Relaxed structures from a DFT study of these cases:
- a 2-atom Zn cluster on bare InP(110)
- a single Zn adatom on bare InP(110)
- a 3-atom Zn cluster on bare InP(110)
- a 4-atom Zn cluster on bare InP(110)
- a 5-atom Zn cluster on bare InP(110)
- a 6-atom Zn cluster on bare InP(110)

They can include metastable forms and reference structures, such as a clean host or a free molecule. Learned potentials proposed many of the starting structures, and made any amorphous part.

A slab (In30P30Zn3), relaxed in rev-vdW-DF2 with the first 24 atoms held:
63
Lattice="12.4857 0 0 0 11.7716 0 0 0 27.3" pbc="T T F"
P 2.081 1.657 2.001
P 6.243 1.657 2.001
P 10.405 1.657 2.001
P 2.081 7.543 2.001
P 6.243 7.543 2.001
P 10.405 7.543 2.001
In 0 0.414 2.651
In 4.162 0.414 2.651
In 8.324 0.414 2.651
In 0 6.3 2.651
In 4.162 6.3 2.651
In 8.324 6.3 2.651
In 2.081 2.927 4.232
In 6.243 2.927 4.232
In 10.405 2.927 4.232
In 2.081 8.813 4.232
In 6.243 8.813 4.232
In 10.405 8.813 4.232
P 0 4.406 4.312
P 4.162 4.406 4.312
P 8.324 4.406 4.312
P 0 10.292 4.312
P 4.162 10.292 4.312
P 8.324 10.292 4.312
In 4.144 0.041 6.404
In 8.313 0.005 6.437
In 12.47 0.035 6.412
P 2.066 1.545 6.429
P 6.241 1.536 6.428
P 10.381 1.535 6.433
In 4.171 5.865 6.425
In 8.357 5.859 6.442
In 12.482 5.854 6.436
P 2.083 7.359 6.387
P 6.262 7.364 6.405
P 10.417 7.395 6.426
P 0.033 4.335 8.531
P 4.137 4.369 8.523
In 2.056 8.876 8.451
In 6.191 8.869 8.487
P 4.133 10.368 8.493
P 12.481 10.371 8.504
P 8.347 4.399 8.569
In 10.427 8.862 8.562
P 8.312 10.316 8.566
In 2.106 2.763 8.734
In 10.44 2.827 8.7
In 6.245 2.884 8.659
In 4.094 6.245 10.204
In 12.348 6.235 10.161
In 8.371 6.316 10.239
In 8.372 0.436 10.311
In 0.099 0.076 10.648
In 4.248 0.152 10.591
P 1.963 7.553 10.741
P 6.158 7.578 10.817
P 6.276 1.696 10.914
P 10.408 7.649 10.902
P 2.157 1.585 10.983
P 10.514 1.586 10.961
Zn 5.012 9.594 11.73
Zn 0.898 9.57 11.874
Zn 2.905 9.567 13.538

A slab (In30P30Zn4), relaxed in r2SCAN+rVV10 with the first 24 atoms held:
64
Lattice="12.4857 0 0 0 11.7716 0 0 0 27.3" pbc="T T F"
P 2.081 1.657 2.001
P 6.243 1.657 2.001
P 10.405 1.657 2.001
P 2.081 7.543 2.001
P 6.243 7.543 2.001
P 10.405 7.543 2.001
In 0 0.414 2.651
In 4.162 0.414 2.651
In 8.324 0.414 2.651
In 0 6.3 2.651
In 4.162 6.3 2.651
In 8.324 6.3 2.651
In 2.081 2.927 4.232
In 6.243 2.927 4.232
In 10.405 2.927 4.232
In 2.081 8.813 4.232
In 6.243 8.813 4.232
In 10.405 8.813 4.232
P 0 4.406 4.312
P 4.162 4.406 4.312
P 8.324 4.406 4.312
P 0 10.292 4.312
P 4.162 10.292 4.312
P 8.324 10.292 4.312
P 10.393 1.48 6.347
P 10.407 7.338 6.339
In 0.018 0.029 6.363
In 8.283 0.017 6.399
P 2.087 1.522 6.41
P 6.22 1.519 6.412
In 0.055 5.919 6.375
In 4.193 5.852 6.428
In 8.295 5.885 6.394
P 2.135 7.387 6.39
P 6.24 7.4 6.4
In 4.149 11.763 6.418
In 10.472 3.018 8.369
In 10.35 8.803 8.405
P 12.48 10.211 8.357
In 2.047 3.003 8.527
P 4.213 4.372 8.538
P 8.334 4.428 8.505
P 0.016 4.53 8.466
In 6.243 8.862 8.532
P 4.101 10.256 8.499
P 8.322 10.348 8.47
In 6.313 2.848 8.633
In 2.03 8.683 8.617
In 0.092 0.219 10.079
In 8.191 6.355 10.136
In 4.29 0.352 10.183
In 4.081 6.294 10.181
P 10.514 1.693 10.55
In 8.413 0.031 10.648
P 2.12 1.58 10.716
In 12.444 5.853 10.732
P 10.352 7.551 10.665
P 6.151 7.603 10.789
P 6.359 1.569 10.87
P 1.974 7.453 10.864
Zn 9.85 9.674 11.589
Zn 11.659 3.498 11.671
Zn 11.407 11.498 12.493
Zn 0.559 1.728 12.8

A slab (In30P30Zn4), relaxed in r2SCAN+rVV10 with the first 24 atoms held:
64
Lattice="12.4857 0 0 0 11.7716 0 0 0 27.3" pbc="T T F"
P 2.081 1.657 2.001
P 6.243 1.657 2.001
P 10.405 1.657 2.001
P 2.081 7.543 2.001
P 6.243 7.543 2.001
P 10.405 7.543 2.001
In 0 0.414 2.651
In 4.162 0.414 2.651
In 8.324 0.414 2.651
In 0 6.3 2.651
In 4.162 6.3 2.651
In 8.324 6.3 2.651
In 2.081 2.927 4.232
In 6.243 2.927 4.232
In 10.405 2.927 4.232
In 2.081 8.813 4.232
In 6.243 8.813 4.232
In 10.405 8.813 4.232
P 0 4.406 4.312
P 4.162 4.406 4.312
P 8.324 4.406 4.312
P 0 10.292 4.312
P 4.162 10.292 4.312
P 8.324 10.292 4.312
P 10.395 7.341 6.343
In 0.008 0.014 6.386
In 4.175 0 6.413
In 8.317 0.011 6.405
P 2.092 1.501 6.387
P 6.245 1.515 6.411
P 10.409 1.496 6.369
In 4.177 5.849 6.431
In 0.026 5.915 6.379
In 8.281 5.886 6.396
P 2.116 7.388 6.393
P 6.218 7.401 6.403
In 10.449 2.982 8.45
P 8.342 10.276 8.436
P 12.48 10.252 8.427
In 2.027 2.998 8.471
P 4.202 4.37 8.547
P 8.317 4.397 8.483
P 12.472 4.521 8.47
In 10.407 8.752 8.453
In 6.236 8.862 8.538
P 4.113 10.325 8.527
In 6.295 2.826 8.642
In 2.057 8.75 8.581
In 8.263 6.295 10.129
In 12.458 0.229 10.222
In 4.237 0.428 10.233
In 4.161 6.325 10.164
P 10.349 1.634 10.604
In 8.386 11.718 10.582
P 2.011 1.658 10.707
In 0.226 5.847 10.697
P 10.454 7.415 10.693
P 2.105 7.572 10.833
P 6.247 7.593 10.789
P 6.36 1.545 10.884
Zn 9.694 9.492 11.578
Zn 0.768 3.485 11.84
Zn 11.263 11.224 12.619
Zn 11.555 2.009 12.792

A slab (In30P30Zn4), relaxed in r2SCAN+rVV10 with the first 24 atoms held:
64
Lattice="12.4857 0 0 0 11.7716 0 0 0 27.3" pbc="T T F"
P 2.081 1.657 2.001
P 6.243 1.657 2.001
P 10.405 1.657 2.001
P 2.081 7.543 2.001
P 6.243 7.543 2.001
P 10.405 7.543 2.001
In 0 0.414 2.651
In 4.162 0.414 2.651
In 8.324 0.414 2.651
In 0 6.3 2.651
In 4.162 6.3 2.651
In 8.324 6.3 2.651
In 2.081 2.927 4.232
In 6.243 2.927 4.232
In 10.405 2.927 4.232
In 2.081 8.813 4.232
In 6.243 8.813 4.232
In 10.405 8.813 4.232
P 0 4.406 4.312
P 4.162 4.406 4.312
P 8.324 4.406 4.312
P 0 10.292 4.312
P 4.162 10.292 4.312
P 8.324 10.292 4.312
In 4.15 0.084 6.347
P 6.247 7.314 6.326
In 0.003 0.007 6.402
In 8.342 0.081 6.35
P 2.057 1.546 6.419
P 6.247 1.544 6.387
P 10.435 1.545 6.418
In 4.134 5.864 6.395
In 8.36 5.865 6.396
P 2.058 7.35 6.389
P 10.436 7.355 6.394
In 0.001 5.787 6.502
In 6.242 8.864 8.325
P 4.158 10.325 8.353
P 8.33 10.324 8.36
P 4.133 4.34 8.468
P 8.357 4.348 8.472
In 2.094 8.809 8.492
In 10.394 8.809 8.502
P 0.002 10.27 8.484
In 1.968 2.923 8.63
In 6.247 2.875 8.591
In 10.524 2.927 8.626
P 0.006 4.564 8.729
In 4.107 6.247 10.055
In 8.377 6.253 10.061
In 0.001 0.36 10.194
In 4.163 0.204 10.307
In 8.318 0.215 10.302
P 6.241 7.519 10.576
P 2.099 1.567 10.831
P 6.24 1.601 10.794
P 10.387 1.566 10.825
P 2.321 7.773 10.854
P 10.153 7.788 10.871
In 12.483 5.838 11.348
Zn 4.107 9.227 11.365
Zn 8.351 9.226 11.357
Zn 6.233 10.51 11.698
Zn 6.2 8.59 13.342

A slab (In30P30Zn4), relaxed in r2SCAN+rVV10 with the first 24 atoms held:
64
Lattice="12.4857 0 0 0 11.7716 0 0 0 27.3" pbc="T T F"
P 2.081 1.657 2.001
P 6.243 1.657 2.001
P 10.405 1.657 2.001
P 2.081 7.543 2.001
P 6.243 7.543 2.001
P 10.405 7.543 2.001
In 0 0.414 2.651
In 4.162 0.414 2.651
In 8.324 0.414 2.651
In 0 6.3 2.651
In 4.162 6.3 2.651
In 8.324 6.3 2.651
In 2.081 2.927 4.232
In 6.243 2.927 4.232
In 10.405 2.927 4.232
In 2.081 8.813 4.232
In 6.243 8.813 4.232
In 10.405 8.813 4.232
P 0 4.406 4.312
P 4.162 4.406 4.312
P 8.324 4.406 4.312
P 0 10.292 4.312
P 4.162 10.292 4.312
P 8.324 10.292 4.312
P 2.089 1.453 6.342
P 2.099 7.365 6.347
In 12.44 0.032 6.379
P 6.253 1.516 6.401
P 10.36 1.502 6.391
In 4.208 5.904 6.399
In 8.342 5.872 6.423
In 12.472 5.914 6.365
P 6.273 7.406 6.416
P 10.404 7.408 6.412
In 8.3 11.74 6.427
In 4.199 11.769 6.397
In 2.14 2.919 8.411
P 0.006 4.32 8.356
In 2.019 8.899 8.373
In 6.239 2.975 8.538
P 8.384 4.368 8.509
P 4.163 4.473 8.479
In 10.437 8.886 8.53
P 4.154 10.32 8.514
P 8.274 10.257 8.535
P 12.472 10.411 8.47
In 10.457 2.793 8.621
In 6.175 8.733 8.636
In 4.293 0.471 10.15
In 12.387 6.088 10.089
In 8.406 0.403 10.186
In 8.191 6.239 10.191
P 1.968 7.577 10.555
P 2.134 1.675 10.679
In 4.068 5.92 10.658
P 10.364 7.467 10.722
In 0.043 11.742 10.733
P 6.34 1.714 10.794
P 10.512 1.571 10.871
P 6.123 7.459 10.877
Zn 2.607 3.802 11.599
Zn 0.824 9.381 11.666
Zn 1.091 5.649 12.488
Zn 11.918 7.614 12.797

A slab (In30P30Zn4), relaxed in r2SCAN+rVV10 with the first 24 atoms held:
64
Lattice="12.4857 0 0 0 11.7716 0 0 0 27.3" pbc="T T F"
P 2.081 1.657 2.001
P 6.243 1.657 2.001
P 10.405 1.657 2.001
P 2.081 7.543 2.001
P 6.243 7.543 2.001
P 10.405 7.543 2.001
In 0 0.414 2.651
In 4.162 0.414 2.651
In 8.324 0.414 2.651
In 0 6.3 2.651
In 4.162 6.3 2.651
In 8.324 6.3 2.651
In 2.081 2.927 4.232
In 6.243 2.927 4.232
In 10.405 2.927 4.232
In 2.081 8.813 4.232
In 6.243 8.813 4.232
In 10.405 8.813 4.232
P 0 4.406 4.312
P 4.162 4.406 4.312
P 8.324 4.406 4.312
P 0 10.292 4.312
P 4.162 10.292 4.312
P 8.324 10.292 4.312
P 6.243 1.426 6.321
In 4.146 5.974 6.341
In 8.339 5.973 6.342
P 2.055 1.467 6.396
P 10.431 1.466 6.394
In 0.001 5.89 6.402
P 2.052 7.432 6.417
P 6.243 7.432 6.389
P 10.434 7.431 6.417
In 4.13 11.749 6.396
In 8.356 11.749 6.396
In 0.001 11.674 6.5
In 6.243 2.977 8.316
P 4.158 4.434 8.334
P 8.33 4.434 8.336
In 2.099 2.923 8.505
In 10.39 2.92 8.503
P 0.001 4.379 8.483
P 4.132 10.229 8.475
P 8.354 10.225 8.471
In 1.962 8.818 8.623
In 6.242 8.755 8.599
In 10.526 8.817 8.621
P 0.001 10.458 8.73
In 4.098 0.365 10.061
In 8.39 0.359 10.055
In 0.001 6.244 10.186
In 4.137 6.082 10.276
In 8.352 6.088 10.274
P 6.247 1.623 10.556
P 6.244 7.45 10.795
P 2.095 7.456 10.822
P 10.394 7.458 10.821
P 2.35 1.918 10.879
P 10.136 1.915 10.875
Zn 4.172 3.346 11.406
Zn 8.307 3.337 11.394
In 12.484 11.764 11.351
Zn 6.245 4.777 11.667
Zn 6.228 2.745 13.178

A slab (In30P30Zn4), relaxed in r2SCAN+rVV10 with the first 24 atoms held:
64
Lattice="12.4857 0 0 0 11.7716 0 0 0 27.3" pbc="T T F"
P 2.081 1.657 2.001
P 6.243 1.657 2.001
P 10.405 1.657 2.001
P 2.081 7.543 2.001
P 6.243 7.543 2.001
P 10.405 7.543 2.001
In 0 0.414 2.651
In 4.162 0.414 2.651
In 8.324 0.414 2.651
In 0 6.3 2.651
In 4.162 6.3 2.651
In 8.324 6.3 2.651
In 2.081 2.927 4.232
In 6.243 2.927 4.232
In 10.405 2.927 4.232
In 2.081 8.813 4.232
In 6.243 8.813 4.232
In 10.405 8.813 4.232
P 0 4.406 4.312
P 4.162 4.406 4.312
P 8.324 4.406 4.312
P 0 10.292 4.312
P 4.162 10.292 4.312
P 8.324 10.292 4.312
In 4.145 0.087 6.342
In 8.338 0.087 6.344
P 6.243 7.31 6.318
In -0.001 0.003 6.402
P 2.051 1.545 6.416
P 6.242 1.547 6.388
P 10.433 1.544 6.416
In 4.127 5.865 6.394
In 8.357 5.865 6.393
P 2.054 7.355 6.396
P 10.432 7.354 6.394
In 0 5.788 6.502
In 6.243 8.866 8.307
P 4.16 10.323 8.34
P 8.327 10.323 8.343
P 4.128 4.345 8.471
P 8.356 4.341 8.467
In 2.1 8.812 8.506
In 10.389 8.81 8.502
P 0 10.266 8.484
In 1.962 2.926 8.624
In 6.241 2.877 8.593
In 10.523 2.926 8.622
P -0.001 4.567 8.729
In 8.393 6.245 10.051
In 4.093 6.251 10.057
In 0.001 0.36 10.189
In 4.154 0.2 10.285
In 8.334 0.207 10.284
P 6.245 7.506 10.545
P 2.099 1.566 10.822
P 6.242 1.587 10.793
P 10.389 1.57 10.821
P 2.345 7.801 10.879
P 10.143 7.795 10.873
In 12.483 5.863 11.351
Zn 4.162 9.226 11.408
Zn 8.323 9.22 11.398
Zn 6.247 10.618 11.691
Zn 6.227 8.57 13.147

A slab (In30P30Zn4), relaxed in r2SCAN+rVV10 with the first 24 atoms held:
64
Lattice="12.4857 0 0 0 11.7716 0 0 0 27.3" pbc="T T F"
P 2.081 1.657 2.001
P 6.243 1.657 2.001
P 10.405 1.657 2.001
P 2.081 7.543 2.001
P 6.243 7.543 2.001
P 10.405 7.543 2.001
In 0 0.414 2.651
In 4.162 0.414 2.651
In 8.324 0.414 2.651
In 0 6.3 2.651
In 4.162 6.3 2.651
In 8.324 6.3 2.651
In 2.081 2.927 4.232
In 6.243 2.927 4.232
In 10.405 2.927 4.232
In 2.081 8.813 4.232
In 6.243 8.813 4.232
In 10.405 8.813 4.232
P 0 4.406 4.312
P 4.162 4.406 4.312
P 8.324 4.406 4.312
P 0 10.292 4.312
P 4.162 10.292 4.312
P 8.324 10.292 4.312
P 2.077 7.323 6.331
In 8.336 0.018 6.396
In 0.012 0.065 6.363
In 4.197 0.06 6.375
P 2.103 1.529 6.389
P 6.279 1.542 6.407
P 10.401 1.534 6.401
In 8.296 5.844 6.425
In 4.172 5.851 6.406
In 12.471 5.853 6.422
P 10.386 7.334 6.352
P 6.236 7.372 6.396
In 2.076 8.889 8.315
In 10.46 8.854 8.381
P 0.015 10.356 8.403
P 4.157 10.351 8.423
P 4.13 4.329 8.481
P 0.011 4.369 8.494
In 6.223 8.88 8.481
P 8.342 10.294 8.473
In 2.032 2.792 8.64
In 6.221 2.86 8.641
In 10.423 2.871 8.618
P 8.328 4.409 8.563
In 4.322 6.245 10.056
In 8.293 6.38 10.144
In 8.27 0.4 10.185
In 4.035 0.149 10.497
In 12.419 0.107 10.513
In 0.054 5.931 10.469
P 2.187 7.514 10.507
P 10.516 7.561 10.638
P 6.149 1.545 10.838
P 1.977 1.578 10.849
P 10.363 1.605 10.819
P 6.242 7.65 10.783
Zn 3.177 9.53 11.474
Zn 11.607 9.498 11.505
Zn 1.169 8.893 12.909
Zn 0.478 6.484 13.012

A slab (In30P30Zn4), relaxed in r2SCAN+rVV10 with the first 24 atoms held:
64
Lattice="12.4857 0 0 0 11.7716 0 0 0 27.3" pbc="T T F"
P 2.081 1.657 2.001
P 6.243 1.657 2.001
P 10.405 1.657 2.001
P 2.081 7.543 2.001
P 6.243 7.543 2.001
P 10.405 7.543 2.001
In 0 0.414 2.651
In 4.162 0.414 2.651
In 8.324 0.414 2.651
In 0 6.3 2.651
In 4.162 6.3 2.651
In 8.324 6.3 2.651
In 2.081 2.927 4.232
In 6.243 2.927 4.232
In 10.405 2.927 4.232
In 2.081 8.813 4.232
In 6.243 8.813 4.232
In 10.405 8.813 4.232
P 0 4.406 4.312
P 4.162 4.406 4.312
P 8.324 4.406 4.312
P 0 10.292 4.312
P 4.162 10.292 4.312
P 8.324 10.292 4.312
In 4.174 0.088 6.343
In 12.468 0.089 6.34
P 2.08 7.312 6.32
In 8.324 0.004 6.402
P 2.078 1.548 6.39
P 6.271 1.544 6.416
P 10.375 1.549 6.418
In 4.192 5.863 6.395
In 12.452 5.863 6.398
P 6.267 7.354 6.394
P 10.378 7.353 6.396
In 8.323 5.791 6.499
In 2.082 8.862 8.316
P 4.168 10.321 8.342
P 12.483 10.319 8.331
P 4.19 4.336 8.468
P 12.452 4.353 8.483
In 6.229 8.807 8.503
In 10.423 8.809 8.506
P 8.325 10.266 8.483
In 2.073 2.874 8.6
In 6.362 2.93 8.617
In 10.283 2.935 8.623
P 8.319 4.574 8.728
In 4.233 6.242 10.051
In 12.425 6.263 10.07
In 8.325 0.361 10.184
In 4.187 0.214 10.27
In 12.459 0.194 10.274
P 2.094 7.509 10.555
P 2.076 1.564 10.797
P 6.232 1.577 10.821
P 10.419 1.572 10.819
P 5.974 7.801 10.874
P 10.664 7.803 10.883
In 8.311 5.864 11.345
Zn 4.133 9.216 11.382
Zn 12.459 9.251 11.421
Zn 2.075 10.648 11.67
Zn 2.01 8.613 13.171

A slab (In30P30Zn4), relaxed in r2SCAN+rVV10 with the first 24 atoms held:
64
Lattice="12.4857 0 0 0 11.7716 0 0 0 27.3" pbc="T T F"
P 2.081 1.657 2.001
P 6.243 1.657 2.001
P 10.405 1.657 2.001
P 2.081 7.543 2.001
P 6.243 7.543 2.001
P 10.405 7.543 2.001
In 0 0.414 2.651
In 4.162 0.414 2.651
In 8.324 0.414 2.651
In 0 6.3 2.651
In 4.162 6.3 2.651
In 8.324 6.3 2.651
In 2.081 2.927 4.232
In 6.243 2.927 4.232
In 10.405 2.927 4.232
In 2.081 8.813 4.232
In 6.243 8.813 4.232
In 10.405 8.813 4.232
P 0 4.406 4.312
P 4.162 4.406 4.312
P 8.324 4.406 4.312
P 0 10.292 4.312
P 4.162 10.292 4.312
P 8.324 10.292 4.312
P 2.07 7.314 6.322
P 10.384 7.325 6.345
In 8.338 0.018 6.398
In 0.004 0.063 6.368
In 4.195 0.067 6.378
P 2.094 1.53 6.393
P 6.284 1.544 6.408
P 10.399 1.545 6.412
In 4.165 5.843 6.408
In 8.292 5.841 6.431
In 12.468 5.839 6.445
P 6.23 7.368 6.396
In 2.069 8.872 8.307
In 10.457 8.838 8.374
P 0.011 10.347 8.406
P 4.145 10.352 8.426
P 4.129 4.296 8.466
In 6.216 8.883 8.474
P 8.341 10.29 8.473
In 6.238 2.861 8.644
In 10.43 2.884 8.637
P 0.011 4.396 8.553
P 8.328 4.432 8.588
In 2.008 2.783 8.651
In 4.316 6.21 10.028
In 8.28 0.393 10.189
In 8.28 6.414 10.173
In 12.424 0.079 10.527
In 4.046 0.163 10.5
P 2.217 7.508 10.482
In 0.064 5.845 10.649
P 10.522 7.551 10.629
P 6.164 1.551 10.844
P 10.374 1.592 10.829
P 6.195 7.658 10.784
P 1.975 1.564 10.865
Zn 3.42 9.411 11.352
Zn 11.543 9.474 11.486
Zn 1.283 9.283 12.661
Zn 0.655 6.92 12.965

A slab (In30P30Zn4), relaxed in PBEsol with the first 24 atoms held:
64
Lattice="12.4857 0 0 0 11.7716 0 0 0 27.3" pbc="T T F"
P 2.081 1.657 2.001
P 6.243 1.657 2.001
P 10.405 1.657 2.001
P 2.081 7.543 2.001
P 6.243 7.543 2.001
P 10.405 7.543 2.001
In 0 0.414 2.651
In 4.162 0.414 2.651
In 8.324 0.414 2.651
In 0 6.3 2.651
In 4.162 6.3 2.651
In 8.324 6.3 2.651
In 2.081 2.927 4.232
In 6.243 2.927 4.232
In 10.405 2.927 4.232
In 2.081 8.813 4.232
In 6.243 8.813 4.232
In 10.405 8.813 4.232
P 0 4.406 4.312
P 4.162 4.406 4.312
P 8.324 4.406 4.312
P 0 10.292 4.312
P 4.162 10.292 4.312
P 8.324 10.292 4.312
P 2.083 1.453 6.334
P 2.098 7.369 6.345
In 4.194 0.004 6.388
In 12.434 0.038 6.367
P 6.249 1.517 6.394
P 10.353 1.503 6.383
In 4.207 5.911 6.388
In 8.34 5.883 6.412
In 12.471 5.923 6.354
P 6.271 7.411 6.408
P 10.402 7.412 6.407
In 8.296 11.743 6.42
P 0.001 4.315 8.333
In 2.139 2.92 8.398
In 2.018 8.907 8.367
In 6.239 2.978 8.521
P 8.38 4.374 8.489
P 4.162 4.469 8.459
In 10.442 8.888 8.524
P 4.155 10.32 8.499
P 8.277 10.257 8.524
P 12.472 10.419 8.459
In 10.445 2.8 8.601
In 6.178 8.74 8.622
In 12.37 6.102 10.039
In 8.405 0.419 10.147
In 4.302 0.486 10.112
In 8.194 6.259 10.153
P 1.951 7.578 10.546
In 4.073 5.939 10.611
In 0.036 0.006 10.693
P 2.139 1.679 10.659
P 10.367 7.476 10.717
P 6.342 1.727 10.777
P 10.502 1.589 10.853
P 6.126 7.469 10.86
Zn 2.598 3.819 11.549
Zn 0.783 9.412 11.618
Zn 1.172 5.701 12.409
Zn 11.973 7.593 12.746

A slab (In30P30Zn4), relaxed in rev-vdW-DF2 with the first 24 atoms held:
64
Lattice="12.4857 0 0 0 11.7716 0 0 0 27.3" pbc="T T F"
P 2.081 1.657 2.001
P 6.243 1.657 2.001
P 10.405 1.657 2.001
P 2.081 7.543 2.001
P 6.243 7.543 2.001
P 10.405 7.543 2.001
In 0 0.414 2.651
In 4.162 0.414 2.651
In 8.324 0.414 2.651
In 0 6.3 2.651
In 4.162 6.3 2.651
In 8.324 6.3 2.651
In 2.081 2.927 4.232
In 6.243 2.927 4.232
In 10.405 2.927 4.232
In 2.081 8.813 4.232
In 6.243 8.813 4.232
In 10.405 8.813 4.232
P 0 4.406 4.312
P 4.162 4.406 4.312
P 8.324 4.406 4.312
P 0 10.292 4.312
P 4.162 10.292 4.312
P 8.324 10.292 4.312
In 12.439 0.023 6.411
P 2.083 1.468 6.375
P 6.249 1.525 6.43
P 10.36 1.514 6.424
In 4.205 5.896 6.429
In 12.472 5.901 6.401
P 2.095 7.375 6.381
P 6.272 7.412 6.439
P 10.403 7.415 6.435
In 4.192 11.765 6.425
In 8.341 5.867 6.452
In 8.3 11.737 6.457
P 0.006 4.337 8.441
In 2.144 2.912 8.484
P 4.166 4.486 8.54
In 2.011 8.87 8.46
P 4.154 10.3 8.55
P 12.47 10.42 8.534
In 6.235 2.965 8.598
P 8.382 4.379 8.564
In 10.439 8.865 8.591
P 8.276 10.262 8.587
In 10.452 2.791 8.682
In 6.182 8.713 8.692
In 4.304 0.431 10.229
In 12.38 6.138 10.179
In 8.398 0.397 10.281
In 8.222 6.25 10.286
P 1.981 7.562 10.681
P 2.135 1.647 10.76
In 4.105 5.913 10.76
In 0.014 11.755 10.813
P 6.327 1.733 10.9
P 10.372 7.524 10.856
P 10.498 1.61 10.982
P 6.141 7.493 10.984
Zn 2.756 3.753 11.723
Zn 0.824 9.401 11.777
Zn 0.93 5.402 12.704
Zn 11.975 7.653 13.144

A slab (In30P30Zn4), relaxed in PBEsol with the first 24 atoms held:
64
Lattice="12.4857 0 0 0 11.7716 0 0 0 27.3" pbc="T T F"
P 2.081 1.657 2.001
P 6.243 1.657 2.001
P 10.405 1.657 2.001
P 2.081 7.543 2.001
P 6.243 7.543 2.001
P 10.405 7.543 2.001
In 0 0.414 2.651
In 4.162 0.414 2.651
In 8.324 0.414 2.651
In 0 6.3 2.651
In 4.162 6.3 2.651
In 8.324 6.3 2.651
In 2.081 2.927 4.232
In 6.243 2.927 4.232
In 10.405 2.927 4.232
In 2.081 8.813 4.232
In 6.243 8.813 4.232
In 10.405 8.813 4.232
P 0 4.406 4.312
P 4.162 4.406 4.312
P 8.324 4.406 4.312
P 0 10.292 4.312
P 4.162 10.292 4.312
P 8.324 10.292 4.312
P 2.071 7.316 6.316
P 10.383 7.329 6.338
In 8.338 0.025 6.389
In 0.004 0.069 6.358
In 4.197 0.075 6.367
P 2.095 1.531 6.386
P 6.285 1.549 6.402
P 10.399 1.546 6.404
In 8.292 5.848 6.423
In 12.467 5.847 6.433
In 4.167 5.851 6.4
P 6.231 7.371 6.388
In 2.07 8.873 8.296
P 4.129 4.295 8.449
In 10.454 8.841 8.364
P 0.011 10.344 8.388
P 4.144 10.353 8.408
P 0.011 4.39 8.532
In 6.215 8.888 8.457
P 8.34 10.291 8.457
In 2.011 2.788 8.634
In 6.241 2.868 8.629
In 10.427 2.888 8.621
P 8.33 4.437 8.575
In 4.318 6.226 9.988
In 8.271 6.436 10.138
In 8.282 0.406 10.151
In 12.425 0.096 10.48
In 4.052 0.184 10.451
P 2.22 7.514 10.473
In 0.063 5.875 10.595
P 10.517 7.56 10.618
P 1.977 1.569 10.848
P 6.169 1.56 10.827
P 10.375 1.597 10.811
P 6.185 7.676 10.765
Zn 3.427 9.43 11.31
Zn 11.555 9.491 11.445
Zn 1.294 9.31 12.624
Zn 0.643 6.947 12.921

A slab (In30P30Zn4), relaxed in rev-vdW-DF2 with the first 24 atoms held:
64
Lattice="12.4857 0 0 0 11.7716 0 0 0 27.3" pbc="T T F"
P 2.081 1.657 2.001
P 6.243 1.657 2.001
P 10.405 1.657 2.001
P 2.081 7.543 2.001
P 6.243 7.543 2.001
P 10.405 7.543 2.001
In 0 0.414 2.651
In 4.162 0.414 2.651
In 8.324 0.414 2.651
In 0 6.3 2.651
In 4.162 6.3 2.651
In 8.324 6.3 2.651
In 2.081 2.927 4.232
In 6.243 2.927 4.232
In 10.405 2.927 4.232
In 2.081 8.813 4.232
In 6.243 8.813 4.232
In 10.405 8.813 4.232
P 0 4.406 4.312
P 4.162 4.406 4.312
P 8.324 4.406 4.312
P 0 10.292 4.312
P 4.162 10.292 4.312
P 8.324 10.292 4.312
In 0.012 0.043 6.404
In 4.192 0.046 6.407
In 8.336 0.006 6.431
P 2.097 1.537 6.424
P 6.276 1.545 6.434
P 10.404 1.538 6.431
In 8.293 5.849 6.448
In 4.166 5.853 6.435
In 12.472 5.855 6.447
P 2.073 7.348 6.378
P 6.232 7.389 6.427
P 10.385 7.354 6.396
In 2.084 8.873 8.427
P 4.129 4.327 8.524
P 0.009 4.372 8.546
In 10.457 8.833 8.487
P 8.34 10.301 8.544
P 0.013 10.361 8.488
P 4.16 10.359 8.483
P 8.315 4.407 8.591
In 6.221 8.859 8.562
In 2.038 2.772 8.713
In 6.22 2.839 8.698
In 10.407 2.866 8.672
In 4.308 6.223 10.152
In 8.288 6.346 10.241
In 8.27 0.403 10.291
In 0.061 6.046 10.452
In 4.05 0.133 10.582
In 12.408 0.142 10.597
P 2.201 7.542 10.667
P 10.493 7.579 10.797
P 10.357 1.66 10.929
P 6.236 7.651 10.9
P 1.993 1.603 10.975
P 6.146 1.582 10.953
Zn 11.624 9.56 11.714
Zn 3.202 9.547 11.781
Zn 0.491 6.296 13.173
Zn 1.172 8.87 13.325

A slab (In30P30Zn5), relaxed in r2SCAN+rVV10 with the first 24 atoms held:
65
Lattice="12.4857 0 0 0 11.7716 0 0 0 27.3" pbc="T T F"
P 2.081 1.657 2.001
P 6.243 1.657 2.001
P 10.405 1.657 2.001
P 2.081 7.543 2.001
P 6.243 7.543 2.001
P 10.405 7.543 2.001
In 0 0.414 2.651
In 4.162 0.414 2.651
In 8.324 0.414 2.651
In 0 6.3 2.651
In 4.162 6.3 2.651
In 8.324 6.3 2.651
In 2.081 2.927 4.232
In 6.243 2.927 4.232
In 10.405 2.927 4.232
In 2.081 8.813 4.232
In 6.243 8.813 4.232
In 10.405 8.813 4.232
P 0 4.406 4.312
P 4.162 4.406 4.312
P 8.324 4.406 4.312
P 0 10.292 4.312
P 4.162 10.292 4.312
P 8.324 10.292 4.312
P 2.099 1.443 6.326
In 12.442 0.029 6.377
P 6.255 1.508 6.404
P 10.375 1.518 6.399
In 4.195 5.888 6.422
In 8.32 5.872 6.415
In 12.475 5.909 6.387
P 2.098 7.366 6.36
P 6.256 7.405 6.414
P 10.392 7.384 6.383
In 8.322 11.742 6.433
In 4.202 11.754 6.406
In 2.087 2.921 8.375
P 0.022 4.408 8.413
In 2.006 8.85 8.422
P 12.458 10.376 8.449
In 6.217 2.969 8.532
P 8.369 4.354 8.485
P 4.138 4.47 8.526
In 10.458 8.827 8.497
P 4.135 10.311 8.526
P 8.311 10.252 8.542
In 10.496 2.845 8.612
In 6.195 8.768 8.608
In 8.376 0.425 10.164
In 4.268 0.467 10.159
In 8.165 6.193 10.176
P 2.04 1.588 10.6
In 0.161 5.773 10.579
P 10.441 7.241 10.572
In 4.192 5.951 10.662
P 1.985 7.639 10.679
In 12.434 11.764 10.672
P 6.308 1.721 10.796
P 10.467 1.615 10.855
P 6.2 7.527 10.863
Zn 1.764 3.722 11.473
Zn 0.833 9.487 11.582
Zn 11.393 8.107 12.478
Zn 2.563 5.726 12.713
Zn 0.899 7.187 13.498
